Calculated properties

| Crystal | Space group | Functional | Density of states within about 0.2 eV of the Fermi energy [states/eV per atom] | max. atomic spin moment m_s [μ_B] | Maximum absolute local orbital moment [μ_B] |
|---|---|---|---|---|---|
| Au1 Fe1 Ni1 | I4mm, tetragonal | PBEsol+SOC | 0.972 | 2.723 | 0.064 |